Calculated properties

compound & symmetry & functional & ε_∞ & n & birefringence & electronic zero-frequency reflectivity R(0) & electronic contribution to the polarizability [Å³ per formula unit] \\
\hline
Bi1 O6 Sr2 V1 & #36 & HSE06 & 3.49 & 1.87 & 0.148 & 0.092 & 17.9 \\